First-principles data

Formula  Symmetry  System  Functional  Volume [Å³/atom]
Ru3Co6Cu5  P3m1  +1% uniaxial strain along [0001]  GGA-PBEsol  11.6
Fe2PtNi intermetallic  P2/m, monoclinic  -  PET-OMat-S (machine-learned potential)  12.7